DFT results

Calculations on the reaction Ge-H* + BCl3 → Ge-Cl* + BHCl2 on H-capped germanium (100)-(2×1) surface, one H on each atom of the dimers (1.28 nm² cell) with r²SCAN+rVV10 yield a length of the new Ge-Cl bond in the product of 2.19 Å.

With r²SCAN+rVV10, we obtain for the etch step (*Ge)2(*SiH)GeH + Cl2(g) → (*Ge)2GeHCl + *SiHCl (Cl2 breaking the Ge-Si dimer bond) on Si0.5Ge0.5(100)-(2×1), with one H on each dimer atom (1.22 nm² cell) (remark: one random arrangement of the alloy) a length of the newly formed Ge-Cl bond in the product of 2.18 Å and a length of the newly formed Si-Cl bond in the product of 2.06 Å.